Within PBE+D3(BJ), the (101) face of defect stannite zinc thiogallate (9.3 Å thick layer) (remark: doubtful: it includes the strain energy of another functional's geometry) is found to have a surface energy of 0.84 J/m². Within optB86b-vdW, the (110) face of cubic cadmium(II) fluoride (9.4 Å thick layer) (remark: doubtful: it includes the strain energy of another functional's geometry) is found to have a surface energy of 0.70 J/m². The (10-10) surface of Hf2ZrC3 [P-3m1] (8.6 Å film) was studied in MACE-MPA-0 (machine-learned potential), where its surface energy equals 3.60 J/m². Within MEAM (force field), the (001) face of D1a WNi4 (7.1 Å thick layer) is found to have a surface energy of 2.07 J/m².